{"formula": "LiTlTeSe3", "sg": "Cmcm", "xc": "r²SCAN+rVV10", "mean atoms-in-molecules (AIM) basin volume for Li [Å3]": 3.6, "mean atoms-in-molecules (AIM) basin volume for Tl [Å3]": 29.8, "mean atoms-in-molecules (AIM) basin volume for Te [Å3]": 22.8, "mean atoms-in-molecules (AIM) basin volume for Se [Å3]": 31.2}
{"formula": "Pd13Ga5", "sg": "C2/m", "xc": "r2SCAN", "mean atoms-in-molecules (AIM) basin volume for Pd [Å3]": 15.9, "mean atoms-in-molecules (AIM) basin volume for Ga [Å3]": 11.5}
{"formula": "SrZrPt2", "sg": "#123", "xc": "r2SCAN", "mean atoms-in-molecules (AIM) basin volume for Sr [Å3]": 18.5, "mean atoms-in-molecules (AIM) basin volume for Zr [Å3]": 12.9, "mean atoms-in-molecules (AIM) basin volume for Pt [Å3]": 27.9}
{"formula": "Pd9In2Sn", "sg": "#123", "xc": "r2SCAN", "mean atoms-in-molecules (AIM) basin volume for Pd [Å3]": 16.4, "mean atoms-in-molecules (AIM) basin volume for In [Å3]": 14.7, "mean atoms-in-molecules (AIM) basin volume for Sn [Å3]": 15.3}